{"compound": "polar orthorhombic (Pca21) ZrO2 with La on 6.25% of the cation sites and Ta on 6.25% of the cation sites", "system": "stress-free, one quasi-random Zr28La2Ta2O64 cell, lowest unconstrained path found for polarization reversal in 32 formula units", "method": "DFT-PBEsol", "remark": "not checked against measurements; its saddle is one of uniform reversal", "ferroelectric switching energy barrier [meV per formula unit]": 23.2}
{"compound": "wurtzite-structure AlN with an overall cation-site In fraction of 16.7% and the dopants filling adjacent cation layers along c in turn", "system": "stress-free, Al40In8N48 cell, uniform polarization reversal through the layered hexagonal structure", "method": "DFT (LDA)", "remark": "not checked against measurements", "ferroelectric switching energy barrier [meV per formula unit]": 292.7, "relative energy of the reversed state (initial state = 0, dopants not redistributed) [meV per formula unit]": 0.2, "c-axis spontaneous polarization, half the polarization change on switching [μC/cm²]": 133.9}
{"compound": "polar orthorhombic (Pca21) ZrO₂ with In on 6.25% of the cation sites and Ta on 6.25% of the cation sites", "system": "stress-free, one quasi-random Zr28In2Ta2O64 cell, uniform polarization reversal with oxygen crossing the cation planes, through Pbcm", "method": "r²SCAN+rVV10", "remark": "not checked against measurements", "ferroelectric switching energy barrier [meV per formula unit]": 126.8, "relative energy of the reversed state (initial state = 0, dopants not redistributed) [meV per formula unit]": 0.5, "c-axis spontaneous polarization, half the polarization change on switching [μC/cm²]": 67.0}
{"compound": "wurtzite GaN with Mg on 16.7% of the cation sites and Ti on 16.7% of the cation sites", "system": "stress-free, one quasi-random Ga32Mg8Ti8N48 cell, lowest unconstrained path found for polarization reversal in 48 formula units", "method": "DFT (LDA)", "remark": "not checked against measurements", "ferroelectric switching energy barrier [meV per formula unit]": 92.1}
{"compound": "polar orthorhombic (Pca21) Hf0.5Zr0.5O2", "system": "(111) film at -3% biaxial strain, one quasi-random Hf16Zr16O64 cell, lowest unconstrained path found for polarization reversal in 32 formula units", "method": "HSE06 on r²SCAN+rVV10 geometries", "remark": "not checked against measurements; the path passes a structure below both polar states", "ferroelectric switching energy barrier [meV per formula unit]": 24.0}
{"compound": "polar orthorhombic (Pca21) HfO2 with Pb on 9.38% of the cation sites and compensating vacancies on 4.69% of the O sites", "system": "stress-free, one quasi-random Hf29Pb3O61 cell, lowest unconstrained path found for polarization reversal in 32 formula units", "method": "DFT (r2SCAN)", "remark": "not checked against measurements", "ferroelectric switching energy barrier [meV per formula unit]": 56.3}
{"compound": "polar orthorhombic Hf₀.₅Zr₀.₅O₂ whose cation sites are 6.25% Y and 3.12% Ge, with 1.56% of the O sites vacant to compensate", "system": "stress-free, one quasi-random Zr15Hf14Y2GeO63 cell, uniform polarization reversal with oxygen crossing the cation planes, through Pbcm", "method": "DFT (LDA)", "remark": "not checked against measurements", "ferroelectric switching energy barrier [meV per formula unit]": 137.0, "relative energy of the reversed state (initial state = 0, dopants not redistributed) [meV per formula unit]": 7.5, "c-axis spontaneous polarization, half the polarization change on switching [μC/cm²]": 69.2}
{"compound": "HfO₂:Gd (Pca2₁, 6.25% cation-site substitution, 1.56% of O sites vacant for charge balance)", "system": "stress-free, one quasi-random Hf30Gd2O63 cell, lowest unconstrained path found for polarization reversal in 32 formula units", "method": "DFT-PBEsol", "remark": "not checked against measurements", "ferroelectric switching energy barrier [meV per formula unit]": 49.3}
{"compound": "wurtzite Al₀.₆₇Sc₀.₃₃N containing 8.33 at.% yttrium relative to total cations", "system": "(0001) film at 0% biaxial strain, one quasi-random Al28Sc16Y4N48 cell, lowest unconstrained path found for polarization reversal in 48 formula units", "method": "DFT (r2SCAN)", "remark": "not checked against measurements", "ferroelectric switching energy barrier [meV per formula unit]": 65.4}
{"compound": "polar orthorhombic (Pca21) ZrO2 with Lu on 3.12% of the cation sites and Ta on 3.12% of the cation sites", "system": "stress-free, one quasi-random Zr30LuTaO64 cell, uniform polarization reversal with oxygen crossing the cation planes, through Pbcm", "method": "DFT-PBEsol", "remark": "not checked against measurements", "ferroelectric switching energy barrier [meV per formula unit]": 136.3, "relative energy of the reversed state (initial state = 0, dopants not redistributed) [meV per formula unit]": 0.0, "c-axis spontaneous polarization, half the polarization change on switching [μC/cm²]": 66.4}
{"compound": "polar orthorhombic ZrO₂ whose cation sites are 6.25% Y and 3.12% Si, with 1.56% of the O sites vacant to compensate", "system": "stress-free, one quasi-random Zr29Y2SiO63 cell, uniform polarization reversal through the tetragonal structure", "method": "r²SCAN+rVV10", "remark": "not checked against measurements", "ferroelectric switching energy barrier [meV per formula unit]": 40.4, "relative energy of the reversed state (initial state = 0, dopants not redistributed) [meV per formula unit]": 38.5, "c-axis spontaneous polarization, half the polarization change on switching [μC/cm²]": 41.4}
{"compound": "Hf₀.₅Zr₀.₅O₂:Sc (Pca2₁, 6.25% cation-site substitution, 1.56% of O sites vacant for charge balance)", "system": "(001) film at 0% biaxial strain, one quasi-random Hf15Zr15Sc2O63 cell, uniform polarization reversal through the tetragonal structure", "method": "HSE06 on r²SCAN+rVV10 geometries", "remark": "not checked against measurements", "ferroelectric switching energy barrier [meV per formula unit]": 47.3}
{"compound": "wurtzite GaN with Sc on 33.3% of the cation sites", "system": "(0001) film at +2% biaxial strain, one quasi-random Ga32Sc16N48 cell, lowest unconstrained path found for polarization reversal in 48 formula units", "method": "DFT-PBEsol", "remark": "not checked against measurements", "ferroelectric switching energy barrier [meV per formula unit]": 71.2}
{"compound": "polar orthorhombic Hf₀.₅Zr₀.₅O₂ whose cation sites are 3.12% Y and 3.12% Sc, with 1.56% of the O sites vacant to compensate", "system": "stress-free, one quasi-random Hf15Zr15YScO63 cell, uniform polarization reversal with oxygen crossing the cation planes, through Pbcm", "method": "HSE06 on r²SCAN+rVV10 geometries", "remark": "not checked against measurements", "ferroelectric switching energy barrier [meV per formula unit]": 178.3}
{"compound": "Hf₀.₅Zr₀.₅O₂:Mg (Pca2₁, 3.12% cation-site substitution, 1.56% of O sites vacant for charge balance)", "system": "(111) film at +2% biaxial strain, one quasi-random Zr16Hf15MgO63 cell, uniform polarization reversal through the tetragonal structure", "method": "HSE06 on r²SCAN+rVV10 geometries", "remark": "not checked against measurements", "ferroelectric switching energy barrier [meV per formula unit]": 34.3}
{"compound": "wurtzite AlN containing 16.7 at.% yttrium relative to total cations", "system": "(0001) film at -2% biaxial strain, one quasi-random Al40Y8N48 cell, lowest unconstrained path found for polarization reversal in 48 formula units", "method": "DFT (r2SCAN)", "remark": "not checked against measurements", "ferroelectric switching energy barrier [meV per formula unit]": 60.5}